Simulation summary

1. SrAu3Si2 in C2/m, no. 12: rev-vdW-DF2 (remark: doubtful: it includes the strain energy of another functional's geometry) E_f -0.40 eV per atom
2. (100) VMo4 surface in C2/m, no. 12, 12.6 Å thick film: DFT-r2SCAN DOS near EF (about ±0.2 eV) 0.666 states/eV per atom
3. (110) TiRuRhIn surface in F-43m, no. 216, 6.6 Å thick film: DFT-HSE06 workfunction 4.19 eV
4. Ba2Mg4Sn3Ge in P-4m2, no. 115: DFT-r2SCAN DOS near EF (about ±0.4 eV) 0.272 states/eV per atom